Computed values

When ordered Ge2.5Si0.5N4 (space group No. 82) is calculated with PBE, the volume is 11.3 Å³/atom. We ran PBEsol on a sheet of Mo2SeS3 (-0.8% uniaxial strain along a shortest lattice vector) and found that its transverse strain in the plane is 0.178 %. We ran PBEsol on LuBaNa3Se4 (space group No. 215) and found that its calculated smallest direct gap is 2.448 eV. We ran SevenNet-l3i5 (machine-learned potential) on Nb5P6 (space group No. 193) and found that its volume is 16.6 Å³/atom. We ran HSE06@PBE on a 2D sheet of ZrPbBr6 (+1.5% biaxial strain in its plane) and found that its electron affinity is 3.57 eV. When Zn3S2Se (space group No. 156) (+2.4% biaxial strain in the (11-20) plane) is calculated with LDA, the hole mass (harmonic mean over directions) is 0.276 m_e. When Au2In2O3S3 (space group No. 5) is calculated with PBEsol, the lattice constant a is 13.13 Å, the lattice constant b is 4.061 Å, the lattice constant c is 8.332 Å, the density is 7.233 g/cm³, the mean distance to the nearest neighbour is 2.085 Å and the β of the conventional cell is 127.5 °. We ran LDA on Ti3WSi2Ge2 (space group No. 6) and found that its density of states within about 0.2 eV of the Fermi level is 0.573 states/eV per atom. We ran LDA on Cr2CoO4 spinel and found that its largest spin moment on one atom is 2.318 μB. When Sn5CdO6 (space group No. 25) (-4.5% biaxial strain in the (001) plane, other dimensions held) is calculated with LDA, the density of states within about 0.4 eV of the Fermi level is 0.133 states/eV per atom, the energy relative to the unstrained cell is 42.36 meV/atom and the mean in-plane stress, positive in tension is -10.69 GPa. When ordered Sn0.875Si0.125 (space group No. 156) is calculated with PET-MAD-S 1.6 (machine-learned potential), the formation energy is 0.08 eV/atom. We ran PBEsol on GaInLa (space group No. 187) and found that its volume is 25.7 Å³/atom. When a 2D sheet of TiTe2 is calculated with PBEsol, the work function is 4.93 eV. We ran PBE on Al2Cs2SO3 (space group No. 166) and found that its hole mass (harmonic mean over directions) is 1.878 m_e. When Co2CaP2 (space group No. 139) is calculated with PBEsol, the net magnetic moment is 0.21 μB/atom. When βII-FeLi2SiO4 is calculated with PBE+U, the formation energy is -2.58 eV/atom. When wurtzite AlP (space group P63mc) (-2.4% biaxial strain in the (11-20) plane) is calculated with r2SCAN, the volume is 19.9 Å³/atom. We ran GW (G0W0 from PBE) on ordered Ca0.5Sr0.5O2 (space group No. 97) and found that its calculated smallest direct gap is 5.409 eV. When Ge2CO2 (space group No. 119) is calculated with LDA+U, the calculated smallest direct gap is 1.363 eV. We ran LDA on TaZr2HfO8 (space group No. 21) (remark: doubtful: it includes the strain energy of another functional's geometry) and found that its formation energy is -3.55 eV/atom. When Y2Ga2AlInN6 (space group P1) (P1 order with 50% unlike pairs) is calculated with PET-MAD-S 1.6+D3(BJ) (machine-learned potential), the energy relative to the P1 order with 71% unlike pairs is -3.879 meV/atom. We ran rigid-ion Morse (force field) on pseudobrookite Ti2MgO5 (+2% biaxial strain in the (001) plane, other dimensions held) and found that its energy relative to the unstrained cell is 11.41 meV/atom and its mean in-plane stress, positive in tension is 7.409 GPa. We ran MACE-MPA-0 (machine-learned potential) on Ni5Pd4Fe2Mn (space group No. 25) and found that its lowest optical phonon at the zone centre (negative if imaginary) is 85.75 cm⁻¹. When AlAg2Co (space group No. 166) is calculated with LDA, the net magnetic moment is 0.41 μB/atom.